First-principles data

(101)-oriented alpha-cristobalite SiO2 with 4.9 Q3 Si-OH surface sites per nm², band of the Si-O stretch of O bonded to Ru and Si (mixed with the motion of the slab's own bonds; one mode per cell) at the reacting site after the step O-H* + Ru(EtCp)(dmpd) → O-Ru(dmpd)* + EtCpH (dmpd = 2,4-dimethylpentadienyl), computational cell 1.6 nm² in area by DFT-PBEsol (remark: such values missed their lab check in r2SCAN+rVV10; the product may have lower forms) → harm. freq. 1054 cm⁻¹